Task: estimate the r2SCAN+rVV10 result for orthorhombic Ag₃SF₆ [No. 36].
Answer: color coordinate L* 48, a* (CIELAB colour) 2, CIELAB b* -7 and C* value in CIELAB color space 7

Q: What does r2SCAN give for tetragonal Ba₂Ir₄Sn₃Sb [No. 115]?
A: The color coordinate L* is 76, the a* (CIELAB colour) is 1, the CIELAB b* is 5 and the C* value in CIELAB color space is 5.